DFT results

crystal & case & functional & smallest phosphorus–ruthenium–phosphorus angle [degrees] & maximum bond angle θ(P-Ru-P) [degrees] \\
\hline
gaseous RuH2(PF3)4⁺ & doublet, cation of: dihydridotetrakis(trifluorophosphine)ruthenium & ωB97X-D3(BJ) & 98 & 115 \\